Crystal; Symmetry; experimental value; Theory; Computed bandgap energy [eV]
CuYOSe; R-3m, no. 166; CuYOSe (P4/nmm): optical gap 2.58 eV (polycrystal, bulk sample); DFT-HSE06; 2.13
NbSe₂Cl₂; P-1, no. 2; -; r2SCAN+rVV10; 1.17
KTeF₅; P4/nmm, no. 129; -; DFT-HSE06; 6.61
rock-salt BaSe; Fm-3m; band gap 3.42 eV (NaCl type, single crystal, 2 K, indirect, X conduction band to Γ valence band); DD-r2SCANH with spin-orbit coupling; 3.37